Computed values

Task: estimate the LDA on r²SCAN+rVV10 geometries result for a wurtzite-phase AlN(0001) layer between two tungsten (110) contacts held at the same potential (8 cation planes thick, bcc W strained to fit the film, abrupt single-domain model, polarized from bottom to top, with one N vacancy in the layer of cation plane 4 from the bottom, one per 42 Å², neutral cell) (remark: not checked against measurements).
Answer: energy of vacancy formation (uncorrected, N$_{2}$ reservoir at 0 K) 5.90 eV

Task: estimate the r²SCAN+rVV10 on rev-vdW-DF2 geometries result for an ordered monolayer of the carboxylic acid C9H18O2 (R-COOH → RCOO* + ½ H2, R = octyl) on pristine (111) facet of Pt (4.28 molecules per square nanometre, with 2 in the computational cell) (remark: not checked against measurements).
Answer: energy change per molecule on reaction of the gas with the uncoated surface (negative if energy is released) -0.97 eV and work function of the unfunctionalized surface 5.84 eV

Task: estimate the HSE06 ΔSCF on r²SCAN geometries result for the H-vacancy pair (H$_{i}$–V$_{Ge}$) in hexagonal germanium dioxide (charge -3, atom: O with 1 H at 1.06 Å and 1 Ge at 1.72 Å, 1.1 Å from the defect) (remark: such values missed their lab check; an unsure alignment).
Answer: change in oxygen 1s binding energy from its perfect-crystal value -2.42 eV

Q: What does ωB97M-V//ωB97X-D3(BJ) give for the gas-phase dissociative electron attachment e⁻ + CoCp(PMe3) → Co(PMe3) + Cp⁻ (remark: not checked against measurements; a ground state's spin is unsure; spin-contaminated)?
A: The reaction threshold energy from thermochemistry at 0 K is 2.15 eV.

Q: What does r²SCAN+rVV10//rev-vdW-DF2 give for C2H5 adsorbed on Rh(111) precovered with 1.9 (Cp) per nm² (1.57 nm² cell) (remark: the same calculation in rev-vdW-DF2 missed its lab check on clean surfaces; the slab's lower magnetic state isn't used)?
A: The formation energy w.r.t. CH$_{4}$(g) + H$_{2}$(g) is 1.00 eV.

Task: estimate the ωB97M-V//ωB97X-D3(BJ) result for the HfH$_{3}$Cl···SiH$_{3}$Cl product complex formed by gas-phase ligand exchange between HfH$_{2}$Cl$_{2}$ and SiH$_{4}$ (S = 0) (remark: not checked against measurements).
Answer: enthalpy relative to the separated reactants at 298 K 100.7 kJ/mol

Task: estimate the DFT-LDA result for the AbbA BccB → AbbA CaaC sliding transition in GaSe-type Ga$_{2}$SeTe bilayers with Te faces at the interface (Se-Ga-Ga-Te below, Te-Ga-Ga-Se above) (stacking notation starts at the bottom, capitals mark anions) (remark: not checked against measurements).
Answer: lattice const. (fixed to the 1L value) 3.865 Å, change in the potential step ΔV = V(vacuum above) − V(vacuum below) 84.0 mV, 2D switchable OOP polarization (half the absolute change in dipole moment per area) 0.372 pC/m, sliding barrier ΔE 19.19 meV per unit cell, areal sliding energy barrier 1.483 meV/Å² and maximum shear stress along the interlayer sliding path 339 MPa

Q: What does DFT-LDA give for two-layer CdBr$_{2}$ in antiparallel alignment with one layer translated half the way from AbC AcB to AbC BaC stacking (stacking notation starts at the bottom, capitals mark anions) (remark: not checked against measurements)?
A: The energy difference relative to the AbC AcB stacking configuration is 13.07 meV per unit cell and the d$_{int}$ (distance between the layers' facing atomic planes) is 3.156 Å.

Q: What does HSE06-D3(BJ)//r²SCAN+rVV10 give for the reaction La-O-H* + Ti(OMe)4 → La-O-Ti(OMe)3* + MeOH (next cycle's ligand exchange; following O-H* + LaCp3 → O-La(C5H5)2* + CpH and then O-La(C5H5)2* + H2O → O-La(C5H5)(OH)* + CpH and then O-La(C5H5)(OH)* + H2O → O-La(OH)2* + CpH; the grafted La is bonded to two O and two OH of the surface) on (101) face of α-cristobalite (SiO$_{2}$) bearing 4.9 single silanols (≡Si–OH) per square nanometre (simulation box cross-sectional area: 1.63 nm2) (remark: r2SCAN+rVV10 missed its lab check on barriers; the starting surface has a lower form)?
A: The activation energy from the adsorbed state is 0.74 eV, the TS energy relative to isolated reactants is -1.55 eV, the reverse activation barrier E$_{a}$,r with respect to the adsorbed products is 0.27 eV and the effective barrier with desorption included (largest climb from any state to a later one along the reaction path) is 1.08 eV.

Task: estimate the PBEsol ΔSCF on r²SCAN+rVV10 geometries result for an O atom (in C5CrO5; bonded to C; 5.1 Å above the adsorbate-free surface's top heavy atom) of the adsorbed product of the step Cr(CO)6 → Cr(CO)5* + CO on (0001)-oriented β-Si$_{3}$N$_{4}$ with surface concentrations of 6.0 × 10¹⁴ NH$_{2}$/cm² and 6.0 × 10¹⁴ NH/cm² (0.67 nm⁻² coverage) (remark: its lab check passed, but had no case like this; the product may have lower forms).
Answer: BE(O 1s) relative to E$_{vac}$ of the surface prior to adsorption (single-line experimental calibration) 536.80 eV

Task: estimate the optB88-vdW//rev-vdW-DF2 result for the reaction N2H4* → 2 NH2* on Mo(110) precovered with 1.1 PhMe per nm² (slab area 1.75 × 10⁻¹⁴ cm² per cell) (remark: not checked against measurements).
Answer: energy of reaction with all species adsorbed separately -2.75 eV

Q: What does rev-vdW-DF2 with HSE06 band edges give for C in an interstitial position in magnesium cadmium telluride Mg$_{3}$CdTe$_{4}$ (P$\bar{4}$3m, cubic) (ordered alloy, chemical potentials referenced to the elemental phases) (remark: a lower state may be missing; not checked against measurements)?
A: The defect formation enthalpy with the Fermi energy at midgap is 5.17 eV and the defect charge state q (E$_{F}$ at midgap) is 0.00 e.

Task: estimate the DD-RSH-CAM + a hydrogenic model with r²SCAN's band mass result for Au in an interstitial position in indium nitride (remark: an unsure finite-size correction; a lower state may be missing; spin-orbit coupling matters here, and is left out; less sure for a partly filled d or f shell; this method missed its lab check).
Answer: (0/+) CTL above the VBM 0.68 eV and (0/+) CTL below the CBM 0.00 eV

Task: estimate the HSE06 ΔSCF result for a Si atom (bonded to 4 O at 1.56 to 1.69 Å; 2.9 Å from the defect's centre; 1.0 Å into the amorphous SiO2 from the interface) at an O vacancy with added Cl (charge +1; 0.1 Å into the amorphous SiO2 from the interface) in a stack of orthorhombic Hf$_{0.5}$Zr$_{0.5}$O$_{2}$(100) film on an amorphous SiO$_{2}$ substrate (remark: atoms' shifts narrowly missed their lab check; one small model of the interface; the alloy is an ordered stand-in; the frozen core made Si's shifts 12% too large in test molecules).
Answer: E$_{B}$(Si 2p, with defect) − E$_{B}$(Si 2p, same atom without defect) 0.53 eV

Q: What does r²SCAN on r²SCAN+rVV10 geometries give for a surface O atom (bonded to 3 Zn, and to Ga of the adsorbate; 0.1 Å above the adsorbate-free surface's top heavy atom) beside the adsorbed product of the step O-H* + O-GaMe2* → (O)2GaMe* + CH4 (earlier: GaMe3 binds at O-H and loses Me as CH4) on hydroxylated wurtzite ZnO(0001), with 5.6 bridging OH per nm² (coverage 0.92 per nm²) (remark: the slab has an unscreened polarization field; the product may have lower forms)?
A: The ground-state QTAIM charge of O is -1.30 e and the Bader atomic charge q(O) in the core-hole final state, hole charge counted is -0.81 e.

Task: estimate the LAK ΔSCF on r²SCAN geometries result for an In atom (with a share of the trapped electrons; neighbours O at 2.14, 2.17 and 2.18 Å; H at 2.08 Å; nearest metal In at 2.85 Å; 1.69 Å from the defect) at an O vacancy holding one H (charge -1; as H on metal; the missing O was bonded to 3 In; nearest metals In at 1.7 Å, In at 1.9 Å, In at 2.2 Å, In at 3.3 Å and In at 3.7 Å) in In$_{2}$O$_{3}$ in the amorphous phase (remark: not checked against measurements; a learned potential made the glass; the structure isn't a minimum in HSE06; it may ionize in a larger cell; metals trap two of the electrons, and in HSE06 such forms are almost never as stable as charge +1; without the cell's charged background, about 0.2 eV higher per unit of positive charge).
Answer: ΔE$_{B}$(In 3d) with respect to the pristine-film In average -0.25 eV

Q: What does DD-RSH-CAM give for Ag incorporated on the Ta sublattice in anosovite-type tantalum(V) nitride (site 8f (6 × N, mean bond length 2.09 Å))?
A: The nearest-neighbor Ag-N distance (charge state +4) is 2.04 Å, the Δr(Ag) from the lattice site, q = +4 is 0.15 Å, the nearest-neighbor Ag-N distance (charge state +2) is 2.28 Å, the Δr(Ag) from the lattice site, q = +2 is 1.59 Å, the nearest-neighbor Ag-N distance (charge state -3) is 2.07 Å and the Δr(Ag) from the lattice site, q = -3 is 0.13 Å.

Q: What does HSE06 hybrid DFT give for the Mg-Mg pair (Mg$_{Si}$–Mg$_{Si}$) in 4H-silicon carbide (P6$_{3}$mc, hexagonal) (most stable geometry for each charge state) (remark: the spin is unsure; not checked against measurements)?
A: The (-/0) CTL above the VBM is 0.69 eV, the pressure coefficient of ε(0/-1) − E$_{V}$ is 1 meV/GPa and the pressure coefficient of E$_{C}$ − ε(0/-1) is 1 meV/GPa.

Task: estimate the LDA on r²SCAN+rVV10 geometries result for a shorted capacitor of polar (Pca21) ZrO2 (001) between Mo(110) electrodes (8 cation planes thick, bcc Mo strained to fit the film, abrupt single-domain model, polarization counted from cubic fluorite, with 1 O removed for each outermost cation at its top interface, polarized toward the top interface) (remark: not checked against measurements; a band edge may be pinned at the Fermi level).
Answer: normal component of the electric field within the film (negative if directed against the polarisation) -4.0 MV/cm

Q: What does r²SCAN+rVV10 give for a single Mg adatom on Ag(111) (unreacted with the surface) (remark: this method missed its lab check)?
A: The E$_{bind}$ vs. free atom (> 0 if bound) is 1.53 eV.

Q: What does HSE06 hybrid DFT give for the Zn-Ge pair (Zn$_{Al}$–Ge$_{Al}$) in aluminum nitride (charge -1, spin 1/2, about C1 symmetry, nucleus: N with 3 Al at 1.87 to 1.89 Å and 1 Ge at 1.99 Å, 1.99 Å from the atom with the most spin) (remark: this charge is never the stable one)?
A: The nitrogen-14 hyperfine interaction tensor eigenvalue closest to zero is 70.1 MHz, the intermediate-magnitude principal value of the ¹⁴N hyperfine tensor is 70.3 MHz, the largest-magnitude principal component of the nitrogen-14 hyperfine interaction is 89.7 MHz and the core polarisation term of the ¹⁴N isotropic HFCC is -5.32 MHz.

Task: estimate the ωB97X-D3(BJ) result for the vapor-phase conversion of Si(CH$_{3}$)$_{4}$ and SiH$_{3}$N(CH$_{3}$)$_{2}$ into Si(CH$_{3}$)$_{3}$(N(CH$_{3}$)$_{2}$) and SiH$_{3}$CH$_{3}$ via exchange of ligands.
Answer: first reactant's reacting Si–C bond length 1.88 Å, Mayer bond order in reactant 1 of the Si–C bond involved in the reaction 1.12, Hirshfeld partial charge on the Si atom of the first reactant 0.39 e, r(Si-N) for the reacting bond of reactant 2 1.72 Å, Mayer bond order of the reacting Si-N bond in the second reactant 1.11 and q(Si) (Hirshfeld, second reactant) 0.34 e

Task: estimate the HSE06 hybrid DFT result for interstitial O near the interface of amorphous SiO2 on amorphous InGaZnO4 (4.7 Å into the amorphous InGaZnO4 from interface 1, bonded to 1 Ga + 1 In + 1 O at charge +2, bonded to 2 Ga + 2 In at charge -2) (remark: one site in one model; a metastable level; its depth differs with its charge; this method missed its lab check).
Answer: ε(+2/+1) − E$_{VBM}$, a-InGaZnO$_{4}$ 1.17 eV, separation between the amorphous InGaZnO$_{4}$ conduction-band edge and the +2/+1 trap level, E$_{C}$ − E$_{t}$ 1.46 eV, ε(+2/+1) − E$_{VBM}$, a-SiO$_{2}$ 1.52 eV and separation between the amorphous SiO$_{2}$ conduction-band edge and the +2/+1 trap level, E$_{C}$ − E$_{t}$ 5.95 eV

Task: estimate the HISS result for an interstitial O2 molecule in amorphous InGaZnO4 (cooled at 3 K/ps) (remark: a learned potential made the glass; not checked against measurements; it may sooner change its charge at most sites; a lower hop is often missed; one hop doesn't show how mobile it is; the sites that gave a value needn't be typical).
Answer: spread (1σ) over sites adjacent to voids in the lowest barrier for an elementary O$_{2}$ diffusion step at charge 0 0.87 eV